Simulation summary

Ir3Co4 in R3m, (11-20)-oriented surface, 6.6 Å film
functional: DFT (PBEsol)
density of states within about 0.2 eV of the Fermi level: 1.343 states/eV per atom
spin polarisation near the Fermi level: -22.17 %
largest spin moment on one atom: 1.893 μB

Fe4Co3PtNi2 in P4mm
functional: DFT (PBEsol)
density of states within about 0.2 eV of the Fermi level: 0.888 states/eV per atom
spin polarisation near the Fermi level: -59.23 %
largest spin moment on one atom: 2.787 μB